Simulation summary

formula & symmetry & functional & remark & result \\
\hline
trigonal Mg-Ti compound Mg$_{2}$Ti & P$\bar{3}$m1, #164 & r²SCAN & With all its spins parallel, the crystal lies 1.0 meV per spin above this order in r2SCAN, which is far less than in the model. So its spins don't follow the model, and none of these values can be relied on & mean spins with what they induce (Ti) 0.40 μB \\
Ag2MnSiSe4 & I-42m & r²SCAN+rVV10 & - & mean spins with what they induce (Mn) 5 μB \\
Cu2NiO3 & Pmmn & r²SCAN & - & mean spins with what they induce (Cu) 0.73 μB; mean spins with what they induce (Ni) 1.88 μB \\
cubic Cs$_{2}$TcI$_{6}$ (cesium technetium iodide) & Fm$\bar{3}$m, #225 & r²SCAN+rVV10 & - & mean spins with what they induce (Tc) 3 μB \\
CsGdMnSe3 & Cmcm & r²SCAN & - & mean spins with what they induce (Gd) 6.98 μB; mean spins with what they induce (Mn) 4.86 μB \\
Ca2BiMnO6 & P21/m & r²SCAN+U & - & mean spins with what they induce (Mn) 4 μB \\
monoclinic Sr$_{2}$LuWO$_{6}$ (strontium lutetium tungsten oxide) & C2/m, #12 & r²SCAN+U & - & mean spins with what they induce (W) 1 μB \\
tetragonal CuMg$_{4}$O$_{5}$ (copper magnesium oxide) & I4/mmm, #139 & r²SCAN & - & mean spins with what they induce (Cu) 1 μB \\